Calculated properties

Compound, Space group, System, Functional, Remark, Result
HfSnPt2S8, P2/m, -, PET-MAD-S 1.6 (machine-learned potential), doubtful: it includes the strain energy of another functional's geometry, ΔE_f -0.78 eV atom⁻¹
MgLa2CoO6, R-3, "+1.6% uniaxial strain along [0001], other dimensions held", r2SCAN, -, density of states within about 0.2 eV of the Fermi energy 0.571 states/eV per atom; spin polarization around the Fermi energy -100 %; largest atomic spin magnetic moment 0.750 μB